FePd6Te (P4/mmm) by r2SCAN -> g(EF) 0.82 per eV per atom
MgGaGe (R-3m) by r2SCAN -> g(EF) 0.24 per eV per atom